Cu self-diffusion along the Σ5 (001) twist grain boundary in fcc Cu / RPBE (remark: the same calculation in r2SCAN missed its lab check) / vacancy formation energy E_v^f (Cu) 0.50 eV / formation energy of the Cu self-interstitial atom (SIA) 0.58 eV